First-principles data

At the B1WC level, GaAgSeSO₈ (space group Cm, no. 8) shows a median optical transition energy of 11.89 eV.
According to GW (G0W0 from HSE06), CdLi₂SiS₂Se₂ (space group Fmm2, no. 42) has a median optical transition energy of 8.227 eV.